Calculated properties

Crystal & System & Functional & Remark & Result \\
\hline
gaseous CoF4 & name: cobalt tetrafluoride & binary-encounter-Bethe (BEB) theory on G0W0 levels//ωB97X-D3(BJ) & not checked against measurements & electron-impact ionization rate constant (Maxwellian EEDF, T_e = 2 eV) 1.7e-17 m³/s; electron-impact ionization rate constant (Maxwellian EEDF, T_e = 3 eV) 3.1e-16 m³/s; electron-impact ionization rate constant (Maxwellian EEDF, T_e = 5 eV) 3.8e-15 m³/s; electron-impact ionization rate constant (Maxwellian EEDF, T_e = 10 eV) 3.1e-14 m³/s \\
gaseous TaMe4 & name: tetramethyltantalum & binary-encounter-Bethe (BEB) theory on G0W0 levels//ωB97X-D3(BJ) & not checked against measurements; a structure keeps a stray imaginary mode & electron-impact ionization rate constant (Maxwellian EEDF, T_e = 2 eV) 1.3e-15 m³/s; electron-impact ionization rate constant (Maxwellian EEDF, T_e = 3 eV) 7.1e-15 m³/s; electron-impact ionization rate constant (Maxwellian EEDF, T_e = 5 eV) 3.6e-14 m³/s; electron-impact ionization rate constant (Maxwellian EEDF, T_e = 10 eV) 1.6e-13 m³/s \\
gaseous SnFBr & name: bromofluorotin & binary-encounter-Bethe (BEB) theory on G0W0 levels//ωB97X-D3(BJ) & not checked against measurements & electron-impact ionization rate constant (Maxwellian EEDF, T_e = 2 eV) 3e-16 m³/s; electron-impact ionization rate constant (Maxwellian EEDF, T_e = 3 eV) 2.4e-15 m³/s; electron-impact ionization rate constant (Maxwellian EEDF, T_e = 5 eV) 1.5e-14 m³/s; electron-impact ionization rate constant (Maxwellian EEDF, T_e = 10 eV) 7.3e-14 m³/s \\
gaseous SiH2(OMe2) & name: (dimethyl ether)dihydridosilicon & binary-encounter-Bethe (BEB) theory on G0W0 levels//ωB97X-D3(BJ) & not checked against measurements & electron-impact ionization rate constant (Maxwellian EEDF, T_e = 2 eV) 9.8e-16 m³/s; electron-impact ionization rate constant (Maxwellian EEDF, T_e = 3 eV) 5.3e-15 m³/s; electron-impact ionization rate constant (Maxwellian EEDF, T_e = 5 eV) 2.5e-14 m³/s; electron-impact ionization rate constant (Maxwellian EEDF, T_e = 10 eV) 1.1e-13 m³/s \\
gaseous HfH2 & name: hafnium dihydride & binary-encounter-Bethe (BEB) theory on G0W0 levels//ωB97X-D3(BJ) & not checked against measurements; spin-contaminated & electron-impact ionization rate constant (Maxwellian EEDF, T_e = 2 eV) 1.2e-15 m³/s; electron-impact ionization rate constant (Maxwellian EEDF, T_e = 3 eV) 5.9e-15 m³/s; electron-impact ionization rate constant (Maxwellian EEDF, T_e = 5 eV) 2.4e-14 m³/s; electron-impact ionization rate constant (Maxwellian EEDF, T_e = 10 eV) 8.2e-14 m³/s \\
gaseous HfCp2(NH2)2 & name: diamidobis(cyclopentadienyl)hafnium & binary-encounter-Bethe (BEB) theory on G0W0 levels//ωB97X-D3(BJ) & not checked against measurements & electron-impact ionization rate constant (Maxwellian EEDF, T_e = 2 eV) 1.8e-15 m³/s; electron-impact ionization rate constant (Maxwellian EEDF, T_e = 3 eV) 1.1e-14 m³/s; electron-impact ionization rate constant (Maxwellian EEDF, T_e = 5 eV) 6e-14 m³/s; electron-impact ionization rate constant (Maxwellian EEDF, T_e = 10 eV) 2.7e-13 m³/s \\
gaseous IrCp(C2H4)2 & name: (cyclopentadienyl)bis(ethylene)iridium & binary-encounter-Bethe (BEB) theory on G0W0 levels//ωB97X-D3(BJ) & not checked against measurements & electron-impact ionization rate constant (Maxwellian EEDF, T_e = 2 eV) 1.9e-15 m³/s; electron-impact ionization rate constant (Maxwellian EEDF, T_e = 3 eV) 1.1e-14 m³/s; electron-impact ionization rate constant (Maxwellian EEDF, T_e = 5 eV) 5.8e-14 m³/s; electron-impact ionization rate constant (Maxwellian EEDF, T_e = 10 eV) 2.6e-13 m³/s \\
gaseous H2SO4 & name: sulfuric acid & binary-encounter-Bethe (BEB) theory on G0W0 levels//ωB97X-D3(BJ) & not checked against measurements & electron-impact ionization rate constant (Maxwellian EEDF, T_e = 2 eV) 5.3e-17 m³/s; electron-impact ionization rate constant (Maxwellian EEDF, T_e = 3 eV) 6.9e-16 m³/s; electron-impact ionization rate constant (Maxwellian EEDF, T_e = 5 eV) 6.5e-15 m³/s; electron-impact ionization rate constant (Maxwellian EEDF, T_e = 10 eV) 4.5e-14 m³/s \\
gaseous SiH(NH2)2 & name: diamidohydridosilicon & binary-encounter-Bethe (BEB) theory on G0W0 levels//ωB97X-D3(BJ) & not checked against measurements & electron-impact ionization rate constant (Maxwellian EEDF, T_e = 2 eV) 5.7e-16 m³/s; electron-impact ionization rate constant (Maxwellian EEDF, T_e = 3 eV) 3.3e-15 m³/s; electron-impact ionization rate constant (Maxwellian EEDF, T_e = 5 eV) 1.7e-14 m³/s; electron-impact ionization rate constant (Maxwellian EEDF, T_e = 10 eV) 7.6e-14 m³/s \\
gaseous TiHCl & name: chlorohydridotitanium & binary-encounter-Bethe (BEB) theory on G0W0 levels//ωB97X-D3(BJ) & not checked against measurements & electron-impact ionization rate constant (Maxwellian EEDF, T_e = 2 eV) 3.9e-16 m³/s; electron-impact ionization rate constant (Maxwellian EEDF, T_e = 3 eV) 2.8e-15 m³/s; electron-impact ionization rate constant (Maxwellian EEDF, T_e = 5 eV) 1.6e-14 m³/s; electron-impact ionization rate constant (Maxwellian EEDF, T_e = 10 eV) 7.1e-14 m³/s \\
gaseous Zr(NMe2)(OH)2 & name: (dimethylamido)dihydroxozirconium & binary-encounter-Bethe (BEB) theory on G0W0 levels//ωB97X-D3(BJ) & not checked against measurements & electron-impact ionization rate constant (Maxwellian EEDF, T_e = 2 eV) 1.6e-15 m³/s; electron-impact ionization rate constant (Maxwellian EEDF, T_e = 3 eV) 7.5e-15 m³/s; electron-impact ionization rate constant (Maxwellian EEDF, T_e = 5 eV) 3.4e-14 m³/s; electron-impact ionization rate constant (Maxwellian EEDF, T_e = 10 eV) 1.4e-13 m³/s \\
gaseous Ni(PF3)3 & name: tris(trifluorophosphine)nickel & binary-encounter-Bethe (BEB) theory on Hartree-Fock orbitals with an ωB97M-V threshold & not checked against measurements; its ionization threshold is unsure & electron-impact ionization rate constant (Maxwellian EEDF, T_e = 2 eV) 1.6e-16 m³/s; electron-impact ionization rate constant (Maxwellian EEDF, T_e = 3 eV) 1.3e-15 m³/s; electron-impact ionization rate constant (Maxwellian EEDF, T_e = 5 eV) 9.7e-15 m³/s \\
gaseous Mn(OH)(CO)3 & name: tricarbonyl(hydroxo)manganese & binary-encounter-Bethe (BEB) theory on G0W0 levels//ωB97X-D3(BJ) & not checked against measurements & electron-impact ionization rate constant (Maxwellian EEDF, T_e = 2 eV) 3.5e-16 m³/s; electron-impact ionization rate constant (Maxwellian EEDF, T_e = 3 eV) 2.5e-15 m³/s; electron-impact ionization rate constant (Maxwellian EEDF, T_e = 5 eV) 1.6e-14 m³/s; electron-impact ionization rate constant (Maxwellian EEDF, T_e = 10 eV) 8.6e-14 m³/s \\
gaseous SnCpCl3 & name: trichloro(cyclopentadienyl)tin & binary-encounter-Bethe (BEB) theory on G0W0 levels//ωB97X-D3(BJ) & not checked against measurements & electron-impact ionization rate constant (Maxwellian EEDF, T_e = 2 eV) 6e-16 m³/s; electron-impact ionization rate constant (Maxwellian EEDF, T_e = 3 eV) 5.2e-15 m³/s; electron-impact ionization rate constant (Maxwellian EEDF, T_e = 5 eV) 3.5e-14 m³/s; electron-impact ionization rate constant (Maxwellian EEDF, T_e = 10 eV) 1.8e-13 m³/s \\
gaseous SiEtCl3 & name: trichloro(ethyl)silane & binary-encounter-Bethe (BEB) theory on G0W0 levels//ωB97X-D3(BJ) & not checked against measurements & electron-impact ionization rate constant (Maxwellian EEDF, T_e = 2 eV) 2.6e-16 m³/s; electron-impact ionization rate constant (Maxwellian EEDF, T_e = 3 eV) 2.8e-15 m³/s; electron-impact ionization rate constant (Maxwellian EEDF, T_e = 5 eV) 2.2e-14 m³/s; electron-impact ionization rate constant (Maxwellian EEDF, T_e = 10 eV) 1.2e-13 m³/s \\
gaseous Co(CO)2(NO)(N2) & name: dicarbonyl(dinitrogen)(nitrosyl)cobalt & binary-encounter-Bethe (BEB) theory on Hartree-Fock orbitals with an ωB97M-V threshold & not checked against measurements; its ionization threshold is unsure; spin-contaminated & electron-impact ionization rate constant (Maxwellian EEDF, T_e = 2 eV) 3.5e-16 m³/s; electron-impact ionization rate constant (Maxwellian EEDF, T_e = 3 eV) 2.1e-15 m³/s \\
gaseous TiCl3(StBu) & name: (tert-butanethiolato)trichlorotitanium & binary-encounter-Bethe (BEB) theory on G0W0 levels//ωB97X-D3(BJ) & not checked against measurements & electron-impact ionization rate constant (Maxwellian EEDF, T_e = 2 eV) 5.9e-16 m³/s; electron-impact ionization rate constant (Maxwellian EEDF, T_e = 3 eV) 5.4e-15 m³/s; electron-impact ionization rate constant (Maxwellian EEDF, T_e = 5 eV) 3.8e-14 m³/s; electron-impact ionization rate constant (Maxwellian EEDF, T_e = 10 eV) 2e-13 m³/s \\
gaseous Ti(OMe)3(OSiMe3) & name: trimethoxo(trimethylsiloxo)titanium & binary-encounter-Bethe (BEB) theory on G0W0 levels//ωB97X-D3(BJ) & not checked against measurements & electron-impact ionization rate constant (Maxwellian EEDF, T_e = 2 eV) 6.3e-16 m³/s; electron-impact ionization rate constant (Maxwellian EEDF, T_e = 3 eV) 5.7e-15 m³/s; electron-impact ionization rate constant (Maxwellian EEDF, T_e = 5 eV) 4e-14 m³/s; electron-impact ionization rate constant (Maxwellian EEDF, T_e = 10 eV) 2.2e-13 m³/s \\
gaseous MoCpCl(CO) & name: carbonylchloro(cyclopentadienyl)molybdenum & binary-encounter-Bethe (BEB) theory on Hartree-Fock orbitals with an ωB97M-V threshold & not checked against measurements & electron-impact ionization rate constant (Maxwellian EEDF, T_e = 2 eV) 8.6e-16 m³/s \\
gaseous ReCl5 & name: rhenium pentachloride & binary-encounter-Bethe (BEB) theory on G0W0 levels//ωB97X-D3(BJ) & not checked against measurements & electron-impact ionization rate constant (Maxwellian EEDF, T_e = 2 eV) 4.7e-16 m³/s; electron-impact ionization rate constant (Maxwellian EEDF, T_e = 3 eV) 4.3e-15 m³/s; electron-impact ionization rate constant (Maxwellian EEDF, T_e = 5 eV) 3e-14 m³/s; electron-impact ionization rate constant (Maxwellian EEDF, T_e = 10 eV) 1.6e-13 m³/s \\
gaseous ZnPh2 & name: diphenylzinc & binary-encounter-Bethe (BEB) theory on G0W0 levels//ωB97X-D3(BJ) & not checked against measurements & electron-impact ionization rate constant (Maxwellian EEDF, T_e = 2 eV) 1.3e-15 m³/s; electron-impact ionization rate constant (Maxwellian EEDF, T_e = 3 eV) 8.6e-15 m³/s; electron-impact ionization rate constant (Maxwellian EEDF, T_e = 5 eV) 4.9e-14 m³/s; electron-impact ionization rate constant (Maxwellian EEDF, T_e = 10 eV) 2.3e-13 m³/s \\
gaseous AlCl2(hfac) & name: dichloro(hexafluoroacetylacetonato)aluminium & binary-encounter-Bethe (BEB) theory on G0W0 levels//ωB97X-D3(BJ) & not checked against measurements & electron-impact ionization rate constant (Maxwellian EEDF, T_e = 2 eV) 2.4e-16 m³/s; electron-impact ionization rate constant (Maxwellian EEDF, T_e = 3 eV) 2.6e-15 m³/s; electron-impact ionization rate constant (Maxwellian EEDF, T_e = 5 eV) 2.1e-14 m³/s; electron-impact ionization rate constant (Maxwellian EEDF, T_e = 10 eV) 1.4e-13 m³/s \\
gaseous Hf(OH) & name: hydroxohafnium & binary-encounter-Bethe (BEB) theory on Hartree-Fock orbitals with an ωB97M-V threshold & not checked against measurements; its ionization threshold is unsure & electron-impact ionization rate constant (Maxwellian EEDF, T_e = 2 eV) 2.4e-15 m³/s; electron-impact ionization rate constant (Maxwellian EEDF, T_e = 3 eV) 9.8e-15 m³/s \\
gaseous RhClBr & name: bromochlororhodium & binary-encounter-Bethe (BEB) theory on Hartree-Fock orbitals with an ωB97M-V threshold & not checked against measurements & electron-impact ionization rate constant (Maxwellian EEDF, T_e = 2 eV) 2.9e-16 m³/s; electron-impact ionization rate constant (Maxwellian EEDF, T_e = 3 eV) 2.6e-15 m³/s \\
gaseous RuI2(CO)2 & name: dicarbonyldiiodoruthenium & binary-encounter-Bethe (BEB) theory on G0W0 levels//ωB97X-D3(BJ) & not checked against measurements & electron-impact ionization rate constant (Maxwellian EEDF, T_e = 2 eV) 1.2e-15 m³/s; electron-impact ionization rate constant (Maxwellian EEDF, T_e = 3 eV) 7.7e-15 m³/s; electron-impact ionization rate constant (Maxwellian EEDF, T_e = 5 eV) 4.2e-14 m³/s; electron-impact ionization rate constant (Maxwellian EEDF, T_e = 10 eV) 1.8e-13 m³/s \\
gaseous Si(O)Me2 & name: dimethyloxosilicon & binary-encounter-Bethe (BEB) theory on G0W0 levels//ωB97X-D3(BJ) & not checked against measurements & electron-impact ionization rate constant (Maxwellian EEDF, T_e = 2 eV) 1.9e-16 m³/s; electron-impact ionization rate constant (Maxwellian EEDF, T_e = 3 eV) 1.8e-15 m³/s; electron-impact ionization rate constant (Maxwellian EEDF, T_e = 5 eV) 1.3e-14 m³/s; electron-impact ionization rate constant (Maxwellian EEDF, T_e = 10 eV) 7.2e-14 m³/s \\
gaseous C2F5Cl & name: chloropentafluoroethane & binary-encounter-Bethe (BEB) theory on G0W0 levels//ωB97X-D3(BJ) & not checked against measurements & electron-impact ionization rate constant (Maxwellian EEDF, T_e = 2 eV) 4.5e-17 m³/s; electron-impact ionization rate constant (Maxwellian EEDF, T_e = 3 eV) 6.3e-16 m³/s; electron-impact ionization rate constant (Maxwellian EEDF, T_e = 5 eV) 6.5e-15 m³/s; electron-impact ionization rate constant (Maxwellian EEDF, T_e = 10 eV) 4.9e-14 m³/s \\
gaseous IrF2Cl & name: chlorodifluoroiridium & binary-encounter-Bethe (BEB) theory on G0W0 levels//ωB97X-D3(BJ) & not checked against measurements & electron-impact ionization rate constant (Maxwellian EEDF, T_e = 2 eV) 1.9e-16 m³/s; electron-impact ionization rate constant (Maxwellian EEDF, T_e = 3 eV) 1.8e-15 m³/s; electron-impact ionization rate constant (Maxwellian EEDF, T_e = 5 eV) 1.3e-14 m³/s; electron-impact ionization rate constant (Maxwellian EEDF, T_e = 10 eV) 7e-14 m³/s \\
gaseous InH2(OEt) & name: ethoxodihydridoindium & binary-encounter-Bethe (BEB) theory on G0W0 levels//ωB97X-D3(BJ) & not checked against measurements & electron-impact ionization rate constant (Maxwellian EEDF, T_e = 2 eV) 3e-16 m³/s; electron-impact ionization rate constant (Maxwellian EEDF, T_e = 3 eV) 2.5e-15 m³/s; electron-impact ionization rate constant (Maxwellian EEDF, T_e = 5 eV) 1.7e-14 m³/s; electron-impact ionization rate constant (Maxwellian EEDF, T_e = 10 eV) 8.7e-14 m³/s \\
gaseous Ta(O)H(OiPr)2 & name: hydridodiisopropoxooxotantalum & binary-encounter-Bethe (BEB) theory on Hartree-Fock orbitals with an ωB97M-V threshold & not checked against measurements & electron-impact ionization rate constant (Maxwellian EEDF, T_e = 2 eV) 2.3e-16 m³/s; electron-impact ionization rate constant (Maxwellian EEDF, T_e = 3 eV) 2.6e-15 m³/s \\
gaseous HfCl3(NH2) & name: amidotrichlorohafnium & binary-encounter-Bethe (BEB) theory on G0W0 levels//ωB97X-D3(BJ) & not checked against measurements & electron-impact ionization rate constant (Maxwellian EEDF, T_e = 2 eV) 3e-16 m³/s; electron-impact ionization rate constant (Maxwellian EEDF, T_e = 3 eV) 3e-15 m³/s; electron-impact ionization rate constant (Maxwellian EEDF, T_e = 5 eV) 2.2e-14 m³/s; electron-impact ionization rate constant (Maxwellian EEDF, T_e = 10 eV) 1.2e-13 m³/s \\
gaseous MoCl4I & name: tetrachloroiodomolybdenum & binary-encounter-Bethe (BEB) theory on G0W0 levels//ωB97X-D3(BJ) & not checked against measurements & electron-impact ionization rate constant (Maxwellian EEDF, T_e = 2 eV) 6.9e-16 m³/s; electron-impact ionization rate constant (Maxwellian EEDF, T_e = 3 eV) 5.8e-15 m³/s; electron-impact ionization rate constant (Maxwellian EEDF, T_e = 5 eV) 3.8e-14 m³/s; electron-impact ionization rate constant (Maxwellian EEDF, T_e = 10 eV) 1.9e-13 m³/s \\